{"formula": "Σ75 (7-51)[11-2] symmetric tilt grain boundary in CsCl-type NiAl", "xc": "LAK + Landauer transport", "remark": "the same calculation in r2SCAN missed its lab check on pure metals' clean boundaries; may depend on the cell's size", "resistance–area product (RA) [fΩ m²]": 0.669, "mean probability of electron backscattering at the interface [%]": 40.8, "G/A (Landauer) [×10¹⁵ S/m²]": 0.6103}
{"formula": "reaction Al(Me-amd)* → Al* + Me-amd* on Al/Rh-terminated RhAl(110)", "case": "Me-amd: N,N'-dimethylacetamidinate", "xc": "harmonic transition-state theory on RPBE//rev-vdW-DF2", "remark": "DFT didn't follow the whole path", "decadic logarithm of the forward rate coefficient in s⁻¹ at 200 °C": -11.5, "decadic logarithm of the forward rate coefficient in s⁻¹ at 300 °C": -7.7, "decadic logarithm of the forward rate coefficient in s⁻¹ at 400 °C": -5.0, "log10 of the backward rate constant in site⁻¹ s⁻¹ at 300 °C and unit coverages": 8.8}
{"formula": "gas-phase reaction SiCl3(NHMe) → SiCl3 + NHMe", "xc": "a collision-limit estimate on PBE0-D3(BJ)", "remark": "not checked against measurements", "upper-limit estimate of log10(k_∞ / s⁻¹) at T = 200 °C": -26.5, "upper-limit estimate of log10(k_∞ / s⁻¹) at T = 300 °C": -18.6, "upper-limit estimate of log10(k_∞ / s⁻¹) at T = 400 °C": -13.0}
{"formula": "indium monobismuthide", "sg": "P4/nmm", "case": "r²SCAN geometry", "xc": "r2SCAN", "remark": "without dispersion, so weakly bound layers or chains may lie too far apart", "v_F (Fermi-surface average) [×10⁵ m/s]": 7.69}
{"formula": "a-In-Ga-O (cation ratio In:Ga = 1:2)", "case": "Ga atom (bonded to 4 O; 3.15 Å from the defect) at interstitial H (charge -1; as a hydroxyl; nearest metals In at 2.4 Å, In at 2.7 Å, In at 2.7 Å, In at 2.8 Å and In at 3.0 Å)", "xc": "HSE06 on r²SCAN geometries", "remark": "such values missed their lab check; a learned potential made the glass; it may ionize in a larger cell; metals trap two of the electrons, and in HSE06 such forms are almost never as stable as charge +1; includes a lasting rearrangement of the glass", "⁷¹Ga quadrupole coupling C_Q (eQV_zz/h) [MHz]": -6.3}
{"formula": "gas-phase dissociation Mo(MeCp)(NO)⁻ → Mo(NO) + MeCp⁻", "xc": "ωB97M-V//ωB97X-D3(BJ)", "remark": "not checked against measurements; spin-contaminated", "dissociation energy at 0 K [eV]": 3.26}
{"formula": "reaction of adsorbed TiBr with adsorbed H to give adsorbed Ti and adsorbed HBr on the Al-terminated (110) surface of Al3Ti", "xc": "rev-vdW-DF2", "remark": "this method puts whole depositions too far uphill; the program warned about an electronic state", "reaction energy relative to isolated adsorbed species, without coadsorbate interactions [eV]": 2.27}
{"formula": "gaseous TeHMe⁺", "case": "doublet, cation of: hydrido(methyl)tellurium", "xc": "ωB97X-D3(BJ)", "ZPE [eV]": 1.175, "lowest harmonic vibrational frequency [cm-1]": 160, "max. harmonic vib. freq. [cm-1]": 3211}